crystal & symmetry & case & method & remark & result \\
\hline
CuCrO2 & Cmcm & 4.5 GPa & DFT-LDA & - & magnetization M 0.00 Bohr magnetons per atom \\
Mg2Pd & I4/mcm & - & GGA-PBEsol & - & volume per atom 18.7 Å³ per atom \\
Al4Se3S & Cm & - & HSE06+D3(BJ) & - & volume per atom 23.0 Å³ per atom \\
Au2Al & P6_3/mmc & - & HSE & doubtful: it relaxed to a cell whose proportions differ from the given one's by over 8% & N(E) within ~0.2 eV of EF 0.246 states/eV per atom \\